Formula  Space group  System  Functional  Remark  Result
ordered In0.75Ga0.25P  I-42m, #121  (100)-oriented surface, slab thickness = 14.4 Å  DFT-PBEsol  -  valence band maximum below the vacuum level 5.31 eV
Ba2Ga3Sn5  P-4m2, #115  -  r2SCAN+SOC  -  density of states within about 0.4 eV of the Fermi energy 0.388 states/eV per atom
Pd2SSeTe2  P2_1, #4  (100)-oriented surface, slab thickness = 6.1 Å  DFT-r2SCAN  -  conduction band minimum below the vacuum level 4.51 eV
GeMg2O8Sn2  C2/m, #12  (100)-oriented surface, slab thickness = 10.0 Å  DFT (LDA)  doubtful: it includes the strain energy of another functional's geometry  surface energy γ 1.03 J/m^2
Al2SSe2  Imm2, #44  (110)-oriented surface, slab thickness = 10.8 Å  DFT (LDA)  -  conduction band minimum below the vacuum level 4.23 eV
Ba2Bi2S5  C2/m, #12  -  r2SCAN+SOC  doubtful: it includes the strain energy of another functional's geometry  ΔEf -1.23 eV/atom
C8Si5Ti3  Pm, #6  -  B3LYP  -  theoretical largest gap near EF 2.359 eV; theoretical energy gap between occupied and unoccupied states 2.359 eV
full-Heusler Cu2InMn  -  (110)-oriented surface, slab thickness = 4.3 Å  DFT-r2SCAN  -  avg. NN distance rNN 2.626 Å; extent of the slab's atomic coordinates along the surface normal 2.679 Å; smallest interatomic separation 2.602 Å